First-principles data

With HSE, we obtain for a Cu substitutional on Ti (Cu_Ti) in rutile TiO2 [No. 136] (charge -1, spin 1, about D2h symmetry, nucleus: Ti with 6 O at 1.92 to 2.00 Å, 3.54 Å from the atom with the most spin, mean of 4 alike) (remark: not checked against measurements) a quadrupole coupling eQVzz/h of ⁴⁷Ti of -20.3 MHz and a field-gradient asymmetry η of 0.56.